Simulation summary

Cu$_{3}$Au$_{3}$TiZr$_{2}$Hf$_{3}$ (Cmm2, no. 35) by PBEsol (remark: doubtful: it relaxed to a cell whose proportions differ from the given one's by over 8%) -> near-Fermi-level density of states (DOS, window half-width ≈ 0.4 eV) 0.538 states/eV per atom, G$_{VRH}$ 62.15 GPa, modulus of elasticity (Hill average) 163.1 GPa, frequency of the highest optical mode at Γ in the computed cell 238.2 cm-1, ΔH$_{mix}$ relative to HfTiAuCu (P4mm) and HfZrAuCu (P4mm) 8.861 meV/atom, Poisson's ratio from the Hill-averaged bulk and shear moduli 0.312
Ba$_{4}$Ge$_{3}$O$_{10}$ (I4/mmm, no. 139), uniaxial strain ∥ [110]: +0.75% by LDA -> theoretical direct gap E$_{g}$,dir 0.781 eV
MgAgAs-type PtTiGe by WC -> theoretical bandgap 0.87 eV
Mg$_{2}$GeSiP$_{4}$ (I$\bar{4}$, no. 82) by PBEsol -> θ$_{D}$ from the mean sound velocity 409.6 K
PtHfSe$_{3}$Te (P3m1, no. 156), (0001) plane strained biaxially by +1.5% by HSE06+D3(BJ) -> theoretical bandgap 0.00 eV
Cd4Zn4S5Se3 (P3m1) by PET-MAD-S 1.6 (machine-learned potential) -> softest optical mode frequency at q = 0 (negative if unstable) 20.09 cm-1, average κ$_{L}$ at 300 K 3.769 W/(m K), κ$_{ph}$(300 K) perpendicular to the c axis 4.155 W/(m K), phonon thermal conductivity along the c-axis at 300 K 2.997 W/(m K), lattice thermal conductivity (κ$_{xx}$ + κ$_{yy}$ + κ$_{zz}$)/3 at 300 K with one isotope per element 3.863 W/(m K)
cesium rubidium aluminum chloride Cs$_{2}$RbAlCl$_{6}$ (Fm$\bar{3}$m, no. 225) by r2SCAN -> theoretical bandgap 5.46 eV
silver zinc indium selenide AgZn$_{2}$InSe$_{4}$ (I$\bar{4}$2m, no. 121), (001) plane strained biaxially by -1.5% by GLLB-SC -> theoretical direct gap E$_{g}$,dir 1.220 eV
ScYN2 (P4mm) by PBEsol -> G$_{VRH}$ 138.4 GPa, modulus of elasticity (Hill average) 331.7 GPa, C$_{11}$ 367.8 GPa, C$_{12}$ 91.37 GPa, C$_{13}$ 90.28 GPa, C$_{33}$ 370.9 GPa
barium copper silicide BaCuSi (P6$_{3}$/mmc, no. 194) by PBEsol -> near-Fermi-level density of states (DOS, window half-width ≈ 0.2 eV) 0.694 states/eV per atom, polarization-averaged intraband plasma energy 4.510 eV, intraband plasma energy for polarisation parallel to the basal plane 5.260 eV, bare c-axis plasma frequency ω$_{p}$,c 2.388 eV, ⟨ρλ⟩ (orientational average) 13.85 10⁻¹⁶ Ω m², basal-plane resistivity scaling figure of merit (ρ$_{0λ}$) 10.91 10⁻¹⁶ Ω m²
Sc$_{2}$CaSrP$_{2}$O$_{2}$ (Pm, no. 6) by r2SCAN+rVV10 -> theoretical bandgap 1.79 eV
molybdenum tungsten germanide MoWGe$_{4}$ (Cmmm, no. 65) by r2SCAN (remark: without LO-TO splitting) -> highest phonon wavenumber at q = 0 (without LO–TO splitting) 269 cm-1
MgCuAl intermetallic (Imma, no. 74), external pressure of 5 GPa by optB88-vdW -> volume per atom 15.0 Å3/atom
BaPdZn$_{2}$ intermetallic (R$\bar{3}$m, no. 166) by optB88-vdW (remark: without LO-TO splitting) -> highest phonon wavenumber at q = 0 (without LO–TO splitting) 180 cm-1
HgZn4Te5 (R3m), at 1.5 GPa by PBEsol -> volume per atom 28.3 Å3/atom
AuAg3 (I4/mmm), -2% biaxial strain in the (001) plane by PBEsol -> near-Fermi-level density of states (DOS, window half-width ≈ 0.2 eV) 0.255 states/eV per atom, Fermi-surface average of v$_{F}$ 13.06 10⁵ m/s, ΔE vs. the undeformed cell 5.300 meV/atom, mean in-plane stress σ$_{∥}$ (positive = tensile) -2.445 GPa